Calculated properties

TASK gives N-decorated O vacancy near the interface of amorphous HfO2 on amorphous In2O3 (2.4 Å into the amorphous In2O3 from interface 1) (remark: one site in one model; shallow levels aren't counted; includes a wider rearrangement of the stack; a more oxidized form may be more stable) a thermodynamically stable charge state with E_F at the valence band maximum of amorphous In2O3 of 5 e.